Simulation summary

When Ca2CoNbO6 (space group P21/c) is calculated with r²SCAN+U, the E(VB) − E(VB−1) is 0.00 eV.

When SmZn3P3 (space group P63/mmc) is calculated with DFT-r2SCAN, the E(VB) − E(VB−1) is 0.00 eV.

When Cd2Si2As3P (space group C2) is calculated with DFT-r2SCAN, the E(VB) − E(VB−1) is 0.23 eV.

When In5AlCl8 (space group F-43m) is calculated with r²SCAN+rVV10, the E(VB) − E(VB−1) is 0.00 eV.